First-principles data

With r2SCAN+U, we obtain for Cu3K2O12Se4 [C2/m] a bulk modulus of 55 GPa.
With r2SCAN meta-GGA, we obtain for CuLi2O3 [C2/m] a bulk modulus of 115 GPa.
Calculations on Ba4O15Sn5Sr [P4/mmm] with r2SCAN meta-GGA yield a bulk modulus of 160 GPa.
With r2SCAN+rVV10, we obtain for Hg8Mo3O13 [P-1] a bulk modulus of 51 GPa.
With r2SCAN+rVV10, we obtain for AsBSe3 [C2/m] a bulk modulus of 29 GPa.
With r2SCAN meta-GGA, we obtain for C10Mo4Sc4TaTi [R-3m] a bulk modulus of 262 GPa.
With DFT (PBEsol), we obtain for Ca2InPt3 [R-3m] a bulk modulus of 121 GPa.
Calculations on BeWO4 [I41/a] with r2SCAN+U yield a bulk modulus of 252 GPa.
Calculations on As4Sn3 [R-3m] with DFT (PBEsol) yield a bulk modulus of 58 GPa.
Calculations on SrAuSb [P63/mmc] with r2SCAN meta-GGA yield a bulk modulus of 54 GPa.
With r2SCAN meta-GGA, we obtain for AlO6V2Zr [R3] a bulk modulus of 208 GPa.
With r2SCAN meta-GGA, we obtain for YAl3Ge3 [R-3] a bulk modulus of 67 GPa.